Simulation summary

Formula; Space group; Theory; Net magnetic moment [μB per atom]
MgBe4S5; I-4; r2SCAN meta-GGA; 0.00
monoclinic Bi₃LiS₅; C2/m; r²SCAN+rVV10; 0.00
orthorhombic H₃LiNi; Cmcm; r2SCAN meta-GGA; 0.00
trigonal K₂O₇Sn₂Ti₂; P-3m1; r²SCAN+rVV10; 0.00
Nb3Cd; Pm-3n; r2SCAN meta-GGA; 0.00
monoclinic AsH₂K; C2; r²SCAN+rVV10; 0.00
monoclinic O₄TiZr; P2/c; r2SCAN meta-GGA; 0.00
Mg2GaBi2; P-3m1; GGA-PBEsol; 0.00
orthorhombic HO₂Sc; Cmc2₁; r2SCAN meta-GGA; 0.00
tetragonal CoSi₃Th; I4mm; r2SCAN meta-GGA; 0.00
tetragonal CuOPTh; P4/nmm; r²SCAN+rVV10; 0.00
MgHf; P4/nmm; r2SCAN meta-GGA; 0.00
Rb2TeO3; C2/m; r²SCAN+rVV10; 0.00
trigonal FeMnSi; P-3m1; r2SCAN meta-GGA; 0.40
rhombohedral CsHTl; R-3m; r2SCAN meta-GGA; 0.00
Rb3Cl2F5; P-3m1; r2SCAN meta-GGA; 0.00
tetragonal As₂Mn₂Zn; P-4m2; r²SCAN+rVV10; 0.00
monoclinic ClO₄V; Cc; r²SCAN+rVV10; 0.00
monoclinic Al₃Ge₄Mg₄; C2/m; r2SCAN meta-GGA; 0.00
tetragonal Si₂Zr₃; P4/mbm; GGA-PBEsol; 0.00
tetragonal I₄InNa; I-4; r²SCAN+rVV10; 0.00
tetragonal InPS₄; I-4; rev-vdW-DF2; 0.00
rhombohedral Cl₃Rb; R-3m; r²SCAN+rVV10; 0.00
Ba2Pd4Sb2Se; P-3m1; r2SCAN meta-GGA; 0.00
cubic La₄Pt₃; I-43d; r2SCAN meta-GGA; 0.00
monoclinic AlCsHgTe₃; C2/m; r²SCAN+rVV10; 0.00
CrB-type CaSi; Cmcm; r2SCAN meta-GGA; 0.00
monoclinic H₂MoTa₂; C2/m; r2SCAN meta-GGA; 0.00
monoclinic Br₂ISi₆; C2/m; r²SCAN+D4; 0.00
tetragonal B₂BeIrRu; I4mm; r²SCAN+rVV10; 0.00
wurtzite MgTe; -; r²SCAN+rVV10; 0.00
hexagonal AlGaLa; P-6m2; r2SCAN meta-GGA; 0.00